formula	space group	case	method	remark	surface energy σ [J/m2]
orthorhombic AlTaB	Cmcm	(100) slab, film thickness 9.9 Å	DFT (r2SCAN)	-	3.04
tetragonal Al2Ag2Ba	P4/nmm	(100) slab, film thickness 9.2 Å	DFT (PBEsol)	-	0.85
trigonal CdCa2O3	P-3m1	(10-10) slab, film thickness 5.9 Å	hybrid DFT (HSE06)	-	1.47
Sr2Ag	I4/mcm	(101) surface, 13.2 Å film	HSE12s	doubtful: it includes the strain energy of another functional's geometry	0.40
monoclinic Pb4O2SBr2	C2/m	(010) slab, film thickness 8.1 Å	hybrid DFT (HSE06)	-	0.28
trigonal In2Mg7	P-31m	(11-20) slab, film thickness 5.5 Å	hybrid DFT (HSE06)	doubtful: it includes the strain energy of another functional's geometry	0.63
LaNiGe	P63/mmc	(11-20) surface, 6.2 Å film	DFT (r2SCAN)	-	1.37
trigonal Au2MgSrGe2	P-3m1	(11-20) slab, film thickness 8.9 Å	r²SCAN+SOC	-	0.88
tetragonal Ni3Mn	I4/mmm	(100) slab, film thickness 5.2 Å	MEAM (force field)	not the ground state	1.90
hexagonal Cu2Mg	P63/mmc	(10-10) slab, film thickness 8.5 Å	PET-OMat-S (machine-learned potential)	-	1.20
monoclinic NiPd2Te4	C2/m	(110) slab, film thickness 7.6 Å	DFT (r2SCAN)	-	0.37
HfTiNbPd	P4mm	(110) surface, 11.5 Å film	hybrid DFT (HSE06)	doubtful: it includes the strain energy of another functional's geometry	2.06
cubic Ni4PdS8	F-43m	(001) slab, film thickness 4.7 Å	DFT (r2SCAN)	-	0.35
tetragonal Ir3V2Mg	P4/mmm	(110) slab, film thickness 9.9 Å	BLYP	doubtful: it includes the strain energy of another functional's geometry	1.88
hexagonal YH2Cl	P6/mmm	(11-20) slab, film thickness 3.8 Å	DFT (r2SCAN)	-	0.46
rhombohedral NiTe (nickel(II) telluride)	R3m	(11-20) slab, film thickness 15.5 Å	DFT (r2SCAN)	-	0.50